DFT results

| formula | symmetry | system | theory | remark | result | expt. |
|---|---|---|---|---|---|---|
| B2 Ba1 Rh3 | P6/mmm | ε_biax = +2% in the (0001) plane, all other strains zero | r2SCAN+SOC | - | theoretical bandgap energy 0.00 eV | - |
| Br4 O1 Tl1 W1 | C2/m | - | rVV10 | - | bulk modulus B0 33 GPa | - |
| Nb3CrC4 | Pm-3m | - | AM05 | doubtful: it includes the strain energy of another functional's geometry | E_form -0.36 eV/atom | - |
| Al1 Ba2 Zn1 | R3m | - | DFT-PBEsol | - | softest optical mode frequency at q = 0 (negative if unstable) 42.13 cm^-1; 300 K lattice-scattering resistivity in the basal plane 118.9 uOhm cm; ρph(300 K) along c 179.1 uOhm cm; EPC constant λ 0.716; mean free path of electrons at 300 K 2.325 nm | - |
| Ag2 Rb2 Se1 Te1 | P-6m2 | same cell size and shape as K2Ag2SeTe | r2SCAN0 | - | theoretical minimum direct energy gap 1.881 eV | - |
| N1 Ni3 Sn1 | Pm-3m | under biaxial strain of +3% in the (111) plane | DFT-HSE06 | without LO-TO splitting | highest phonon wavenumber at q = 0 (without LO–TO splitting) 516 cm^-1 | - |
| vacancy-ordered double perovskite Cs2ZrBr6 | Fm-3m | - | DFT-PBEsol | - | E_form -1.83 eV/atom | formation enthalpy -1665 kJ/mol (298 K) |
| K1 S1 | Immm | - | DFT-r2SCAN | - | theoretical bandgap energy 1.93 eV | - |
| Mg2OS | Pmmn | at 4 GPa | PET-OMat-S (machine-learned potential) | - | Tr(κL)/3 at 300 K 10.37 W/mK; orientation-averaged phonon thermal conductivity at 300 K for isotopically pure material 10.73 W/mK | - |
| Ru5 Si4 W1 | P4/mmm | - | AM05 | doubtful | density of states within about 0.2 eV of the Fermi energy 0.251 states/eV per atom | - |
| As1 La2 Ni2 P1 | P-6m2 | - | HISS | - | theoretical bandgap energy 0.00 eV | - |
| K2NiF4-type Ca2SiO4 | - | under biaxial strain of +1% in the (100) plane | PET-OMat-S (machine-learned potential) | without LO-TO splitting | highest phonon wavenumber at q = 0 (without LO–TO splitting) 720 cm^-1 | - |
| Mg3Sc6Hf2Ti | Cmmm | - | DFT-PBEsol | doubtful: it relaxed to a cell whose proportions differ from the given one's by over 8% | bulk modulus B0 62 GPa | - |
| fergusonite LaNbO4 | - | under biaxial strain of +2% in the (010) plane | DFT-r2SCAN | - | strain energy 8.397 meV/atom; average in-plane normal stress (+ tensile, − compressive) 4.647 GPa | - |
| Cd1 Pd2 Y1 | P6_3/mmc | at p = 9 GPa | SCAN | - | density of states within about 0.2 eV of the Fermi energy 0.427 states/eV per atom | - |
| Ag1 Pt2 Ta1 | Pmm2 | - | PET-OMAD-S (machine-learned potential) | - | shear modulus (VRH average) 65.86 GPa; Young's modulus (Voigt–Reuss–Hill average) 179.8 GPa; Poisson's ratio (Voigt–Reuss–Hill average) 0.365; polycrystalline longitudinal sound velocity 4.166 km/s; S-wave velocity of the polycrystalline material 1.919 km/s; θD from the mean sound velocity 256.7 K | - |